Computed values

Calculations on C1 In2 S1 [I4̄2d, tetragonal] with PBEsol+D3 yield a C13 of 70.90 GPa, a C33 of 110.3 GPa, a C44 of 52.59 GPa, a Poisson's ratio from the Hill-averaged bulk and shear moduli of 0.313, a longitudinal wave speed cL in a polycrystal of 4.907 km/s and a transverse sound velocity vt of the polycrystalline aggregate of 2.560 km/s.
With PBEsol, we obtain for Ni1 Rh3 [P6₃/mmc, hexagonal] a volume of 13 Å3/atom.
With MS2, we obtain for 1:2 ordered perovskite barium magnesium tantalum oxide (remark: doubtful) a mh* (harmonic average over directions) of 1.291 m_e.
Calculations on Cd1 Pb1 S1 Te1 [R3m, rhombohedral] with HSE06 yield a volume of 27 Å3/atom.
With PET-OMat-S (machine-learned potential), we obtain for Sc2 Se4 Sn1 [R3̄m, rhombohedral] (remark: doubtful: it includes the strain energy of another functional's geometry) an E_f of -1.3 eV/atom.
Calculations on BiMnF6 [R-3] (on the lattice of BiRuF6) with HSE06 yield a largest local spin magnetic moment μ_spin of 3.755 μB.
Calculations on Mo1 Ta8 [I4/mmm, tetragonal] with PBEsol yield a C33 of 324.7 GPa, a C44 of 71.03 GPa, a Poisson's ratio from the Hill-averaged bulk and shear moduli of 0.345, a longitudinal wave speed cL in a polycrystal of 4.371 km/s, a transverse sound velocity vt of the polycrystalline aggregate of 2.128 km/s and a Debye temperature from elastic constants of 274.9 K.
Calculations on Nb3WC2N2 [P3m1] with PBEsol yield a volume of 11 Å3/atom.
With SevenNet-0 (machine-learned potential), we obtain for O8 P1 Sb1 Sc2 [Cmmm, orthorhombic] an E_f of -2.4 eV/atom.
With GFN1-xTB (tight binding), we obtain for Ge1 Sn1 [P6₃mc, hexagonal] a structural energy difference relative to the Amm2 form of 223.3 meV/atom.
Calculations on C1 Hf1 Mo1 N1 [R3m, rhombohedral] with PET-MAD-S 1.6 (machine-learned potential) yield a C44 of 150.0 GPa, a Poisson's ratio from the Hill-averaged bulk and shear moduli of 0.305, a longitudinal wave speed cL in a polycrystal of 6.163 km/s, a transverse sound velocity vt of the polycrystalline aggregate of 3.265 km/s and a Debye temperature from elastic constants of 487.3 K.
With HSE06, we obtain for La2 Mg1 O6 Si1 [R3̄, rhombohedral] (under biaxial strain of -1.2% in the (0001) plane) a calculated energy band gap of 5.5 eV.